At the HSE06 hybrid DFT level, the (001) face of γ-MnO2 [C2/m] (6.0 Å film) (remark: not the ground state) shows a surface energy of 0.87 J/m2.
According to rSCAN, the (010) face of anticotunnite Li2S (7.5 Å film) has an E_vac − E_VBM of 5.04 eV.
At the r2SCAN meta-GGA level, tetragonal MoTa2Si2 [P4/mbm] shows an average volume per atom of 15.2 Å3/atom.
According to DFT-LDA, the (001) face of tetragonal SiGe [P4_122] (9.7 Å film, hydrogen-capped) has a conduction band minimum below the vacuum level of 3.59 eV.